formula & space group & case & method & remark & result \\
\hline
Al$_3$N$_2$As & Cmc2$_1$ & under biaxial strain of +0.75% in the (001) plane & HSE06 hybrid DFT & - & calculated band gap 2.7 eV \\
V$_2$MoS$_6$ & P$\bar{1}$ & - & PET-OMat-S (machine-learned potential) & doubtful: it includes the strain energy of another functional's geometry & energy of formation -0.8 eV per atom \\
Ca$_3$NiO$_4$ & R$\bar{3}$c & - & MACE-MPA-0 (machine-learned potential) & without LO-TO splitting & top optical phonon 561 cm⁻¹ \\
ScSb3S3Te3 & Pm & - & r2SCAN+D3(BJ) & - & calculated smallest direct gap 0.730 eV \\
CCl$_3$F$_3$Si & C2/m & 3 GPa & BEEF-vdW & - & hole mass (harmonic mean over directions) 2.376 m_e \\
C$_2$N$_2$Te & Cmce & 3 GPa & rVV10 & - & mean electron mass 0.81 electron masses \\
SrYMg$_4$Pt$_2$ & Amm2 & -2% uniaxial deformation along [100] & r2SCAN+SOC & - & calculated band gap 0.0 eV \\
Ti$_3$Mo$_5$ & Cmmm & - & OFR2 & - & density of states within about 0.2 eV of the Fermi level 1.366 states/eV per atom \\
Cd$_2$Si$_2$SbPAs$_2$ & C2 & - & HSE06 hybrid DFT & - & calculated band gap 1.3 eV \\
HfGeO$_4$ & Cm & - & G0W0+BSE & - & binding energy of the lowest direct exciton 0.654 eV; energy of the lowest bright exciton 4.513 eV; refractive index at 589 nm with excitons 1.949 \\
C6H21GaN3P & Cc & - & rVV10 & - & lowest optical phonon at the zone centre (negative if imaginary) 24.74 cm⁻¹ \\
Co$_3$IrN & Pm$\bar{3}$m & - & r2SCAN meta-GGA & doubtful & volume 11 Å³ per atom \\